| Formula | Space group | System | Functional | Remark | Result |
|---|---|---|---|---|---|
| gaseous RhC22H38N4 in the saturated vapor over solid Rh2(C11H19N2)4 (C11H19N2 has SMILES CC(C)(C)c1cc(C(C)(C)C)[n-]n1) | - | molecular crystal, sp. gr. C2/c, Z(primitive) = 2 | rev-vdW-DF2 | this method missed its lab check on differences between like compounds; melting and decomposition are ignored; this method overstates metal-organics' vapor pressures, on average over tenfold; this functional's sublimation energies depend on the pseudopotentials | mole fraction at the temperature giving a vapor pressure of 1 Torr 1e-09 |
| LaF<sub>3</sub>(0001) surface | - | reaction La* + 3 F* → La vacancy + LaF3(g) at a top La atom (originally bonded to 9 F), simulation cell with a 1.33 nm² cross-section parallel to the surface | RPBE//r2SCAN+rVV10 | not checked against measurements | etch product desorption energy 3.04 eV |
| transition state of the gas-phase protolysis Ir(MeCp)(chd) + HCl → Ir(chd)Cl + MeCpH | - | singlet path; MeCpH: 1-methylcyclopentadiene, chd: 1,3-cyclohexadiene | ωB97X-D3(BJ) | - | interatomic distance R(Ir-C) of the cleaving bond 2.21 angstrom; MBO(Ir–C) for the breaking bond 1.81; interatomic distance R(H-Cl) of the cleaving bond 2.05 angstrom; MBO(H–Cl) for the breaking bond 0.21; length of the forming Ir–Cl bond 3.43 angstrom; Mayer bond index for the forming Ir-Cl bond 0.17 |
| Ir | #225 | random distribution of interstitial oxygen, c = 5.8/100 per lattice site | r2SCAN on PBEsol geometries | - | DOS at E<sub>F</sub> 0.88 states/(eV atom) |
| gas-phase dissociative electron attachment e⁻ + InCl(NEtMe) → InCl + NEtMe⁻ | - | - | r2SCAN-D4//ωB97X-D3(BJ) | not checked against measurements | thermochemical threshold E<sub>th</sub>(0 K) 0.05 eV |
| Al-site Ni at a CsCl-type NiAl asymmetrical GB (Σ75, (3 -4 0)/(2 -11 10), 52.2°) | - | minimum-energy configuration among those tested, 1.63 antisite atoms/nm² | LAK + Landauer transport | the same calculation in r2SCAN missed its lab check on pure metals' clean boundaries; may depend on the cell's size; may not be converged | specific resistance (resistance × area) 0.806 fΩ m²; mean electron reflection probability for incidence from the (3 -4 0) grain 45.0 %; mean electron reflection probability for incidence from the (2 -11 10) grain 45.6 %; Landauer conductance per unit area 0.5628 ×10¹⁵ S/m² |
| hydroxylated monoclinic ZrO2(-111), with 4.5 bridging OH per nm² | - | reaction OH* + BuPO3H2 → O2P(OH)Bu* + H2O (BuPO3H2 = butylphosphonic acid), 1.33 nm² cell, gas at 10 Pa | transition-state theory on rev-vdW-DF2//r2SCAN+rVV10 | this method missed its lab check on sticking probabilities; an upper limit; no saddle was found; with estimated vibrations | log10 γ (γ = reaction probability per collision) at 250 °C 0.0 |
| SiO<sub>2</sub>(101) (α-cristobalite, single SiOH: 4.9 nm⁻²) | - | C atom (in C6H14NSi; bonded to 2 H and 2 C; one of 2 alike) of the adsorbed product of the step O-H* + SiMe3(NC4H8) → O-SiMe2(NC4H8)* + CH4, adsorbed at a surface density of 0.61 × 10¹⁴ per cm² | r2SCAN on r2SCAN+rVV10 geometries | the product may have lower forms | ground-state QTAIM charge of C 0.05 e; atoms-in-molecules (AIM) charge on C with the core vacancy present and its charge counted -1.06 e; adsorbate's uptake of Bader electrons in response to core ionisation (overstates the charge transfer) 0.06; spread of the C 1s initial-state shifts across like atoms (highest minus lowest) 0.09 eV |
| β-Si3N4(0001) with 6.0 NH2 and 6.0 NH per nm² | - | C atom (bonded to 2 H, and to N of the surface) of intact adsorbed CH2, coverage 0.67 per nm² | r2SCAN on r2SCAN+rVV10 geometries | at best metastable, as a reacted form is lower | ground-state QTAIM charge of C -0.03 e; atoms-in-molecules (AIM) charge on C with the core vacancy present and its charge counted -0.71 e; adsorbate's uptake of Bader electrons in response to core ionisation (overstates the charge transfer) 0.64 |
| amorphous HfO<sub>2</sub> with 6.7 OH/nm² | - | reaction O-H* + HfCl4 → O-HfCl3* + HCl at a full inhibitor layer of HCOOH (bound by HCOOH + OH* → CHO2* + H2O; 6.7 per nm²), less one molecule per cell,, cell footprint 1.19 nm² | optB88-vdW//r2SCAN+rVV10 | not checked against measurements; from a constrained structure, not a true saddle; one patch of a glass that a learned potential made | TS energy relative to separated reactants 1.03 eV; reaction barrier from the adsorbed state 2.30 eV; ΔE‡ shift of the TS level by the inhibitor (inhibited − uninhibited, best site on each) 2.52 eV |
| gas-phase ion-pair formation e⁻ + GaMe2(NEt2) → GaMe2⁻ + NEt2⁺ (rearranged) + e⁻ | - | - | PBE0-D3(BJ)//ωB97X-D3(BJ) | not checked against measurements | thermochemical threshold E<sub>th</sub>(0 K) 7.51 eV |
| aqueous cleavage of the Si-O bond of SiH(SiH3)2-OH (a cluster model of silicon) by HF2⁻ | - | 3 additional explicit H₂O, etchant at 1 mol L⁻¹, associative reaction path | r2SCAN-D4/SMD//B3LYP-D4 | this method missed its lab check; the change with temperature is unreliable | log10(k<sub>Eyring</sub>/s⁻¹) per bond at 80 °C with 1 mol/L etchant 4.7 |
| the gas-phase ligand exchange TiBr4 + Al(C2H5)3 → Ti(C2H5)Br3 + Al(C2H5)2Br | - | - | ωB97M-V//ωB97X-D3(BJ) | not checked against measurements | TS enthalpy at 298 K relative to separated reactants (singlet pathway, step 1 of 2) -17.7 kJ/mol |
| Ru(0001) with a quarter monolayer of atomic oxygen adsorbed at hcp hollows in a (2×2) arrangement | - | C atom (in C3H9Si; bonded to 3 H and Si; one of 3 alike) of reacted SiMe3Cl (split into C3H9Si (on O) and Cl (on Ru)), adsorbed at a surface density of 0.99 × 10¹⁴ per cm² | PBEsol ΔSCF on r2SCAN+rVV10 geometries | not checked against measurements; other products may be lower | ΔBE(C 1s) vs. C bonded to 3 H and Si in Me3SiCl(g) after adding Φ of the adsorbate-free surface -1.05 eV |
| diamond cubic Si | #227 | Se<sub>Si</sub>-O<sub>i</sub> associate, charge 0, atom: O with 2 Si at 1.61 to 1.63 Å, part of the defect | PBEsol ΔSCF on r2SCAN geometries | such values missed their lab check; one k-point can split like atoms by about 0.3 eV | O 1s core-level binding energy shift relative to interstitial O in charge state 0 0.33 eV |
| tetragonal (P42/nmc) HfO2 with La on 6.25% of the cation sites, Ce on 3.12% of the cation sites and compensating vacancies on 1.56% of the O sites | - | stress-free, one quasi-random Hf29La2CeO63 cell | r2SCAN+rVV10 | the tetragonal cell is distorted, and is tetragonal only on average | CN_eff(La) 7.9; mean bond distance of La to its bonded neighbours 2.443 angstrom; CN_eff(Hf) 6.7; mean bond distance of Hf to its bonded neighbours 2.136 angstrom; CN_eff(Ce) 7.5; mean bond distance of Ce to its bonded neighbours 2.334 angstrom |